## Ag2PdO2 in Immm
r2SCAN+rVV10 results
total magnetic moment per atom: 0.00 μB per atom

## Au1 La2 Si1 Zn2 in P-6m2
r²SCAN results
total magnetic moment per atom: 0.00 μB per atom

## Hf3 In1 in R3m
r²SCAN results
total magnetic moment per atom: 0.00 μB per atom

## Cl11 Rb7 V2 in C2/m
r2SCAN+U results
total magnetic moment per atom: 0.00 μB per atom

## Na2FeTeO6 in R3
r2SCAN+U results
remark: the magnetic order is undecided
total magnetic moment per atom: 0.40 μB per atom

## Ag1 B1 C4 N4 in P-43m
r²SCAN results
total magnetic moment per atom: 0.00 μB per atom

## RbNp2O6 in P21/m
r²SCAN results
total magnetic moment per atom: 0.00 μB per atom

## Ni3 O12 Sr5 in P-1
r2SCAN+U results
remark: the magnetic order is undecided
total magnetic moment per atom: 0.00 μB per atom